## Fe1 Nb1 Se4 (No. 10), external pressure of 3 GPa
rev-vdW-DF2 results
atomic volume: 19.0 Å3/atom

## C5 Ta1 Ti4 (No. 139), +1.6% (100) biaxial strain
DFT-PBE results
atomic volume: 10.7 Å3/atom

## C1 Li6 S1 (No. 187)
DFT-PBEsol results
atomic volume: 11.9 Å3/atom

## In2 N1 P1 (No. 115)
PET-MAD-S 1.6 (machine-learned potential) results
atomic volume: 20.2 Å3/atom

## Cd8 S1 Se1 Te6 (No. 25), +1% (100) biaxial strain
PET-OMAD-S (machine-learned potential) results
atomic volume: 32.4 Å3/atom

## ordered Hg₀.₅Zn₀.₅S (No. 156), external pressure of 2 GPa
Stillinger-Weber (force field) results
atomic volume: 21.8 Å3/atom

## Ag2CuSn (Pmm2), +1% biaxial strain in the (010) plane
DFT-PBE results
atomic volume: 18.1 Å3/atom

## Mo3 N6 Nb1 Ti2 (No. 156)
MACE-MPA-0 (machine-learned potential) results
atomic volume: 10.2 Å3/atom